Calculated properties

Within DFT (LDA), a neutral platinum monovacancy in tetragonal Sr-Pt-Zn compound SrPtZn [P4/nmm] (24-atom host supercell, chemical potentials taken from the elemental phases) (remark: doubtful: it includes the strain energy of another functional's geometry) is found to have a formation energy of 2.05 eV.

Neutral interstitial hydrogen in orthorhombic Pb7Se4Te3 [Immm] (28-atom host supercell, chemical potentials taken from the elemental phases) was studied in DFT-PBEsol, where its formation energy equals 1.13 eV.

Within r2SCAN+D3(BJ)-ATM, a neutral Cu interstitial in Bi2Sb4SeTe8 [P3m1] (45-atom cell, from the pure elements) is found to have a formation energy of 0.99 eV.

A neutral Te vacancy in Cd2HgSe2Te [Cm] (36-atom cell, from the pure elements) was studied in SevenNet-0 (machine-learned potential), where its formation energy equals 1.70 eV.